Calculated properties

We ran r2SCAN+rVV10//rev-vdW-DF2 on Ru(CH3)Cp(CO)2 adsorbed on Ru(0001) precovered with 7.5 CO per nm² (1.59 nm² cell) (remark: the same calculation in rev-vdW-DF2 missed its lab check on clean surfaces) and found that its energy of adsorption (negative = exothermic) is -2.97 eV.

When SiHMe3 adsorbed on α-cristobalite SiO2(101) with 4.9 F per nm² (coverage 0.61 per nm², intact) is calculated with ωB97M-V//r2SCAN+rVV10 (remark: not checked against measurements), the adsorption energy, defined as E(adsorbate/surface) − E(surface) − E(free adsorbate) is -0.42 eV.

We ran r2SCAN+rVV10//rev-vdW-DF2 on Si₃H₈ on Si-terminated C54 TiSi₂(111) with a preadsorbed iodine density of 5.9 × 10¹⁴ atoms/cm² (1.36 nm² cell) (remark: the same calculation in rev-vdW-DF2 missed its lab check on clean surfaces; it may split as it lands; the layer has a lower arrangement that the search missed) and found that its energy of adsorption (negative = exothermic) is -0.45 eV.

We ran RPBE-D3//r2SCAN+rVV10 on pyridine adsorbed on fluorinated monoclinic ZrO2(001), with 7.5 bridging F per nm² (coverage 0.93 per nm², intact) (remark: not checked against measurements) and found that its adsorption energy, defined as E(adsorbate/surface) − E(surface) − E(free adsorbate) is -1.24 eV.

We ran RPBE//rev-vdW-DF2 on H₂O adsorbed on Mo(321) with an F precoverage of 10.8 nm⁻² (1.11 nm² cell) (remark: the same calculation in rev-vdW-DF2 missed its lab check on clean surfaces) and found that its energy of adsorption (negative = exothermic) is 0.03 eV.

When trisilylamine adsorbed on bare bixbyite Y2O3(111) (coverage 0.52 per nm², intact) is calculated with rev-vdW-DF2//r2SCAN+rVV10 (remark: not checked against measurements; at best metastable, as a reacted form is lower in r2SCAN+rVV10), the adsorption energy, defined as E(adsorbate/surface) − E(surface) − E(free adsorbate) is -1.65 eV.

We ran HSE06-D3//r2SCAN+rVV10 on RuO4 adsorbed on bare β-Si3N4(0001) (coverage 0.67 per nm², intact) (remark: not checked against measurements; not fully relaxed; the surface is metastable, as it has a lower form) and found that its adsorption energy, defined as E(adsorbate/surface) − E(surface) − E(free adsorbate) is -6.88 eV.

We ran r2SCAN+rVV10//rev-vdW-DF2 on WCl₅ adsorbed on (112)-oriented, Si-terminated tetragonal WSi₂ after prior adsorption of 7.2 H atoms/nm² (1.24 nm² cell) (remark: the same calculation in rev-vdW-DF2 missed its lab check on clean surfaces; the layer rearranges into a higher form than its reference, and a lower one may exist) and found that its energy of adsorption (negative = exothermic) is -1.99 eV and its adsorption energy penalty vs. the clean surface (positive = weaker binding) is 1.20 eV.